Computed values

At the r²SCAN level, CuTi2Zn3 (No. 69) shows a cell volume per atom of 14.5 Å³/atom.

According to r²SCAN, AgBF4 (Cmcm) has a r²SCAN bandgap excluding SOC of 3.67 eV.